formula  space group  system  method  remark  result  experiment
rhombohedral ordered In1.5Al0.5O3  R-3  -  HSE06  -  formation energy -2.0 eV per atom  -
L12-ordered Ni3Co  -  -  OFR2  -  density of states within about 0.4 eV of the Fermi level 1.259 states/eV per atom; spin polarisation near the Fermi level -74.50 %; largest spin moment on one atom 1.718 μB  Ni3Co (Fm-3m): ordered moment 1.9 μB (for Co, neutron diffraction)
Zn6S3Se2Te  P-4m2  -  r2SCAN  -  lattice constant a 3.971 Å; lattice constant c 16.74 Å; density 4.870 g/cm³; mean distance to the nearest neighbour 2.397 Å  -
tetragonal Ag2WSe4  I-42m  -  HSE06  -  calculated band gap 1.7 eV  -
tetragonal SrPd2GaP  I4mm  -  PBEsol  -  volume 18 Å³ per atom  -
Ba4Tl3InP4  Cm  -  r2SCAN+D4  -  hole mass (harmonic mean over directions) 0.517 m_e  -
tetragonal YOBr  P4/nmm  -  GAM  -  volume 22 Å³ per atom  -
AlB4N5  I-4m2  -  PBEsol  -  formation energy -1.2 eV per atom  -
cubic AlNbO4  F-43m  -  PBEsol+U  doubtful  hole mass (harmonic mean over directions) 2.322 m_e  -
L12 Ti3Al  Pm-3m  -  r2SCAN-L  -  density of states within about 0.2 eV of the Fermi level 1.025 states/eV per atom  -
La2CdCu  P4/mmm  -  r2SCAN+SOC  -  volume 27 Å³ per atom  -
orthorhombic CaAuAs  Amm2  -  LDA  -  volume 22 Å³ per atom  -
rhombohedral Ti2PtAl3  R-3m  -  HSE06  -  volume 16 Å³ per atom  -
tetragonal MgPtIn  I4mm  -  rMS-RPBEl  -  volume 18 Å³ per atom  -
Hg3STeSe  Cc  -  HSE06  -  energy of mixing from Hg3SSe2 and Hg3STe2 in the Cc structure 3.334 meV/atom  -
orthorhombic SrCaAu2P2  Imm2  -  PBEsol  -  lattice constant a 4.260 Å; lattice constant b 16.30 Å; lattice constant c 7.395 Å; density 7.550 g/cm³; mean distance to the nearest neighbour 2.688 Å  -
MoSeTe  P3m1  -  r2SCAN+rVV10  without LO-TO splitting  highest zone-center phonon frequency 287 cm⁻¹  -
Bi2Te3-type In2Te3  -  -1.2% [0001] uniaxial strain  r2SCAN+D3(BJ)  -  mean transverse strain 0.237 %  -
rhombohedral LaZnPO  R-3m  -  HSE03  -  elastic constant C13 52.33 GPa; elastic constant C33 170.4 GPa; elastic constant C44 51.68 GPa; Poisson's ratio (Hill average) 0.258; longitudinal speed of sound in a polycrystal 5.512 km/s; transverse speed of sound in a polycrystal 3.148 km/s  -
orthorhombic MgCdZnS3  Imm2  -  rev-vdW-DF2  -  hole mass (harmonic mean over directions) 0.473 m_e  -
orthorhombic TaCo2Cu  Immm  -  HSE06  -  density of states within about 0.4 eV of the Fermi level 0.211 states/eV per atom  -
monoclinic MgPbSn4Se3S3  P2/m  -  r2SCAN  -  shear modulus (Hill average) 28.42 GPa; Young's modulus (Hill average) 70.97 GPa; highest zone-centre vibration of the computed cell 231.8 cm⁻¹; Poisson's ratio (Hill average) 0.249; longitudinal speed of sound in a polycrystal 3.889 km/s; transverse speed of sound in a polycrystal 2.249 km/s  -
monoclinic ordered Ga0.4Al0.6P  Cm  -  PBEsol  without LO-TO splitting  highest zone-center phonon frequency 441 cm⁻¹  -
hexagonal Pt2B  P63/mmc  -  PBEsol  -  resistivity times mean free path, ρλ (along c) 9.343 10⁻¹⁶ Ω m²; energy relative to the Pnnm structure 52.79 meV/atom  -